Within r²SCAN, indium vanadium oxide (InV2O5) [Cmcm] is found to have a density of 5.10 g/cm³, an energy above competing phases of 59 meV/atom, a cohesive energy of 5.60 eV/atom and a states at Fermi level of 0.20 per eV per atom.